Calculated properties

| Crystal | Space group | Method | Mean bond length between the Sb site and its 6 nearest neighbours [Å] |
|---|---|---|---|
| KAgSbCl6 | C2 | DFT-r2SCAN | 2.537 |
| GaAl6Sb3As4 | C2/m | DFT-PBEsol | 2.878 |
| Ca2AlGaSb2O10 | C2 | DFT-r2SCAN | 1.975 |
| ScSbO3 | C2/m | DFT-r2SCAN | 2.399 |
| Ba2SbNbO6 | C2/m | DFT-r2SCAN | 2.284 |
| GdSbO4 | P2/c | DFT-PBEsol | 2.025 |
| CoSbS4 | C2/m | r²SCAN+rVV10 | 2.510 |